Computed values

- homogeneous gas-phase protolytic reaction between Sn(CH3)4 and HBr producing Sn(CH3)3Br and CH4: r²SCAN-D4//ωB97X-D3(BJ) (remark: the same calculation in ωB97M-V missed its lab check on activation energies) activation enthalpy at 298 K relative to the separated reactants on the singlet surface 53.9 kJ/mol
- Pb-doped InSb (F-43m, 4.5×10²⁰ cm⁻³, 3.12% of In sites substituted), periodic impurity array (q = 0), undoped r2SCAN+rVV10 latt. params., w/o SOC: LAK on r²SCAN geometries (remark: not checked against measurements; its carriers are neither clearly free nor bound; the conduction band edge is ill-defined) doping-induced conduction band edge shift ΔE_c for the lowest split level (majority spin) -0.338 eV, lowest majority-spin CBM sublevel spectral weight 52 %, shift of the second-lowest majority-spin component of the split CBM relative to the undoped CBM 0.180 eV, majority-spin spectral weight of the second-lowest level of the split bottom of the conduction band 45 %
- amorphous ternary oxide containing indium and gallium in a mole ratio of 1 to 5, O atom (bonded to 1 In and 2 Ga; 3.37 Å from the defect) at interstitial H (charge +1; as a hydroxyl; nearest metals Ga at 2.4 Å, Ga at 2.5 Å, Ga at 2.6 Å, Ga at 3.0 Å and Ga at 3.4 Å): r2SCAN meta-GGA (remark: not checked against measurements; a learned potential made the glass; without the cell's charged background, about 0.2 eV higher per unit of positive charge; with the core hole its sign may differ) O 1s binding energy shift without final-state effects, relative to the O average in the defect-free film 0.14 eV, defect-induced initial-state shift in the O 1s binding energy of the same atom 0.16 eV
- hexagonal SiC [P63mc], knocked-on silicon atom, 4H structure, 0 K, supercell of 192 atoms, struck atom 4-fold coordinated by C on one of the symmetry-distinct sites, initial velocity ≈3° from [0001] and 3° from the line to a bonded atom, aimed 0.1 Å wide of the C atom 1.9 Å down the path: r²SCAN molecular dynamics (remark: not checked against measurements; from the kinematics of one head-on collision with a free atom) minimum incident Xe ion energy to transfer the threshold displacement energy (any surviving defect) 102 eV, E_min of electrons to transfer E_d (any surviving defect) 505 keV
- ScF3(100) at its fivefold site, ligand transfer F* + Zn(CH3)2 → CH3* + ZnF(CH3), which hands CH3 to a top Sc atom (originally bonded to 5 F), 1.62 nm² supercell: RPBE//r²SCAN+rVV10 (remark: not checked against measurements) binding energy of the reactant on the surface before reaction (negative if bound) 0.32 eV, ΔE (separated reactants → separated products, most stable surface structure found) 2.28 eV
- Sn on B's site beside O on N's site in free-standing monolayer h-BN: r²SCAN+rVV10 + spin-orbit coupling (remark: such values missed their lab check) E(+1/0) - E_VBM -0.50 eV, (+1/0) transition level referenced to vacuum -6.54 eV, E(0/−1) - E_VBM 4.56 eV, (0/-1) transition level referenced to vacuum -1.48 eV
- diamond (Fd-3m) with As on 0.781% of the C sites (1.4×10²¹ cm⁻³), periodic array of neutral dopants, at the undoped r2SCAN lattice, no spin-orbit coupling: TASK on r²SCAN geometries (remark: the same calculation in HSE06 missed its lab check) electron optical mass (pristine host, rigid-band model, same carrier concentration) 0.386 mₑ, unscreened plasma energy of the undoped host in the rigid-band approximation at the same electron concentration 2.22 eV
- ferroelectric orthorhombic HfO2, carbon replacing oxygen, at the O site with 3 Hf neighbors (average distance 2.10 Å), spin moment 0 μB in the 0 charge state and 1 μB in the -1 charge state, with the -1 charge state in a metastable structure: HSE06 hybrid DFT (remark: a lower electronic state was found; one vibration describes it poorly; from an extrapolated curve; such barriers missed their lab check, and real ones can be far lower) classical electron capture barrier at charge 0 from the configuration coordinate diagram 0.03 eV
- monoclinic P21/c ZrO2 doped with 6.25% Sn on the cation sites, +2% biaxial strain relative to the polar phase's (111) plane, lowest-energy orientation for this phase, one Zr30Sn2O64 SQS cell: HSE06 on r²SCAN+rVV10 geometries (remark: not checked against measurements) film energy relative to the polar orthorhombic phase (Pca2_1) film -4.2 meV per formula unit
- hexagonal ZrB2 [P6/mmm], Re in solid solution, chemical potentials bounded by the elemental phases or spontaneous vacancy formation, competing compounds not considered: RPBE on r²SCAN geometries (remark: not checked against measurements; may not be converged with the cell's size; this route is in doubt) Zr-rich equilibrium activation enthalpy of interstitial diffusion, with its most stable site as the zero of energy 9.50 eV, B-rich equilibrium activation enthalpy of interstitial diffusion, with its most stable site as the zero of energy 12.48 eV
- gas-phase dissociative ionization e⁻ + Y(NH2)(NEtMe)2 → Y(NH2)(NEtMe) + NEtMe⁺ (rearranged) + 2 e⁻: B2GP-PLYP-D3(BJ)//ωB97X-D3(BJ) (remark: not checked against measurements) thermochemical threshold at 0 K 8.77 eV
- N2O* → NO* + N* on Ru(0001) with 1.9 chd per nm², 1.59 nm² cell, chd: 1,3-cyclohexadiene: RPBE//rev-vdW-DF2 (remark: not checked against measurements) reaction energy with each species adsorbed separately -1.88 eV
- amorphous ternary oxide containing indium and gallium in a mole ratio of 3 to 1, O atom (bonded to 2 In and 1 Ga; 2.66 Å from the defect) at interstitial H (charge +1; as a hydroxyl; nearest metals Ga at 2.2 Å, In at 2.6 Å, In at 2.6 Å, In at 2.7 Å and In at 2.7 Å): HSE06 on r²SCAN geometries (remark: such values missed their lab check; a learned potential made the glass) ¹⁷O quadrupolar coupling constant C_Q 4.69 MHz
- gaseous WOCl4(py), name: tetrachlorooxo(pyridine)tungsten: binary-encounter-Bethe (BEB) theory on G0W0 levels//ωB97X-D3(BJ) (remark: not checked against measurements) total cross section for ionization by electron impact at 12 eV 0.877 Å², total cross section for ionization by electron impact at 15 eV 4.67 Å², total cross section for ionization by electron impact at 20 eV 12.2 Å², total cross section for ionization by electron impact at 30 eV 22.7 Å², total cross section for ionization by electron impact at 50 eV 31.2 Å², total cross section for ionization by electron impact at 70 eV 32.9 Å²
- a-InGaZnO (In:Ga:Zn = 1:4:1), O atom (bonded to 2 Ga and 1 Zn; 2.93 Å from the defect) at an O vacancy holding two H (charge +2; as one H on metal and a hydroxyl; the missing O was bonded to 3 Ga; nearest metals Ga at 1.5 Å, Zn at 2.9 Å, Ga at 3.0 Å, Ga at 3.0 Å and Ga at 3.0 Å): HSE06 on r²SCAN geometries (remark: such values missed their lab check; a learned potential made the glass; includes a lasting rearrangement of the glass) ¹⁷O quadrupolar coupling constant C_Q 5.07 MHz
- homogeneous gas-phase protolytic reaction between Nb(CH3O)3F2 and CH3OH producing Nb(CH3O)4F and HF: collision-limit rate theory on PBE0-D3(BJ)//ωB97X-D3(BJ) (remark: the same calculation in ωB97M-V missed its lab check on rates; no saddle was found, and the real rate may be far lower; a second search found a slower path, over a saddle) decadic logarithm of an upper limit on the reaction rate constant in cm³ per molecule per second at 100 °C in the high-pressure limit -13.9, decadic logarithm of an upper limit on the reaction rate constant in cm³ per molecule per second at 200 °C in the high-pressure limit -13.1, decadic logarithm of an upper limit on the reaction rate constant in cm³ per molecule per second at 300 °C in the high-pressure limit -12.6, decadic logarithm of an upper limit on the reaction rate constant in cm³ per molecule per second at 400 °C in the high-pressure limit -12.2
- Ge at the Σ5 (310)[001] symmetric tilt grain boundary in fcc Rh, one solute atom per 0.91 nm²: DFT (PBEsol) (remark: the same calculation in r2SCAN missed its lab check) lowest segregation energy, referenced to a substitutional site in bulk Rh (negative values favour segregation) -0.67 eV
- amorphous ternary oxide containing gallium and zinc in a mole ratio of 2 to 1, O atom (bonded to 2 Ga and 1 Zn at 1.84 to 2.01 Å), pristine, quenched model 7: LAK on r²SCAN geometries (remark: such values missed their lab check; a learned potential made the glass) ¹⁷O quadrupolar coupling constant C_Q 5.26 MHz
- cubic BAs, titanium replacing boron, total magnetic moment 0 μB for q = +1 and 1 μB for q = 0, metastable configuration at q = +1: HISS configuration-coordinate difference ΔQ between the q = +1 and q = 0 equilibrium geometries 0.58 amu^½ Å, largest shift in atomic position between the relaxed +1 and 0 charge states 0.02 Å
- the reaction CH3CH* → CH3C* + H* on Al/Ru-terminated RuAl(110): RPBE//rev-vdW-DF2 (remark: the saddle is mainly another motion than the bond's breaking) transition-state energy relative to the adsorbed reactant 0.06 eV
- HfS2 in space group P-3m1 doped to 3.1×10²⁰ cm⁻³ with Cl on the S sublattice (1.04% of sites), bulk layered compound, periodic impurities in the neutral charge state, lattice vectors from r2SCAN+rVV10 before doping, SOC off: TASK on r²SCAN+rVV10 geometries (remark: not checked against measurements) valence-band shift ΔE_v relative to the undoped crystal, aligned at the host cores -0.029 eV, VBM spectral weight 98 %, atom-projected weight of Cl at the valence band edge E_V 0.2 %, ΔE_CBM (doped minus undoped, host cores aligned) -0.036 eV, retained spectral weight at the conduction band minimum (CBM) 80 %, chlorine character of the conduction band edge 0.2 %
- clean nickel (111) surface, ordered monolayer of the phosphonic acid C11H23O3P (R-PO(OH)2 → RPO3H* + ½ H2, R = undec-10-enyl), 3.85 molecules per square nanometre, with 1 in the computational cell: optB88-vdW on rev-vdW-DF2 geometries (remark: this kind of calculation missed its lab check; such changes were mostly too negative; noisy by about 0.05 eV) WF shift vs. uncoated substrate -0.83 eV
- (0001)-oriented β-Si3N4 with 6.0 OH and 6.0 NH surface species per nm², band of the N-H stretch of hydrogen-bonded NH bonded to two Si (one mode per cell) at the reacting site before the step O-H* + SiMe3(NMe2) → O-SiMe3* + HNMe2, 1.5 nm² surface cell: rev-vdW-DF2 mean bond distance of the stretching bonds 1.032 Å
- interstitial O near the interface of Al2O3 on 4H-SiC(0001), 5.0 Å into the 4H-SiC from interface 2, the C face, (000-1), of 4H-SiC against Al2O3, bonded to 1 C + 2 Si at charge +2, bonded to 3 Si at charge -2: HISS (remark: one site in one model; one charge is only metastable; the same calculation in HSE06 missed its lab check) +2/+1 trap level above the valence band edge of 4H-SiC -0.14 eV